Calculated properties

Compound & Symmetry & System & Theory & Remark & Result \\
\hline
bare Cu(111) slab & - & HfCl4 adsorbed on a full inhibitor layer of butyl(dimethylamino)dimethylsilane (bound by SiMe2(nBu)(NMe2) → SiC8H20N* + ½ H2; 1.3 per nm²), 1.48 nm² cell, gas at 10 Pa & transition-state theory on optB88-vdW//r2SCAN+rVV10 & not checked against measurements; it binds more strongly between the inhibitors; rates may be too high at low temperature; with estimated vibrations & log10 θeq of the intact molecule at 250 °C, neglecting reactions -6.6 \\
MgO & Fm-3m & vacancy of O, in its lowest form at each charge & DFT-r2SCAN & not checked against measurements & Ω_rel for q = +1 with EF at the valence-band maximum 2.7 Å^3; ΔV_rel (q = +1, EF = EC) 12.5 Å^3 \\
dimerized Si(100)-(2×1) slab with one Si–NH2 and one Si–H bond per dimer (all Si–NH2 on the same side of the row) & - & gain peak (mostly the Si-H stretch of SiH bonded to three Si) in the infrared difference spectrum (after less before, reacting groups only, field normal to the surface, 20 cm-1 line width) of the step N-H* + SiMe3(NMe2) → N-SiMe3* + HNMe2, 1.2 nm² cell & r2SCAN+rVV10 & the product may have lower forms & harmonic frequency 2149 1/cm \\
free-standing fluorite (Fm-3m) CeO2(111) slab with 4 cation layers & - & bare & r2SCAN+rVV10 & not checked against measurements & interlayer spacing between cation layers 1 and 2 (numbered from the surface, averaged over both faces) 3.112 angstrom; interlayer spacing between cation layers 2 and 3 (numbered from the surface, averaged over both faces) 3.137 angstrom \\